WSe2/H-MoSTe heterobilayer (AbA CbC stacking, Janus layer S–Mo–Te, all listed bottom to top), stacking order: bottom → top, anions: uppercase, in-plane lattices: strained to match / rev-vdW-DF2 with spin-orbit coupling (remark: not checked against measurements) / valence band maximum at the K point with respect to the top-surface vacuum level: -3.808 eV / share of the VBM partial charge density in layer 1 from the bottom: 99 % / share of the VBM partial charge density in layer 2 from the bottom: 1 % / conduction band edge at a fraction 0.56 of the path from Γ to K with respect to the vacuum level above the slab: -3.527 eV / projected weight of the lowest-energy conduction band state on layer 1 from the bottom: 2 % / projected weight of the lowest-energy conduction band state on layer 2 from the bottom: 98 %